[r2SCAN meta-GGA] tetragonal Ca₄AuZn₃ intermetallic [P4/mmm]: heat of formation = -0.37 eV per atom
[r2SCAN meta-GGA] tetragonal yttrium copper silicide (YCu₄Si₃) [P4/mmm]: heat of formation = -0.38 eV per atom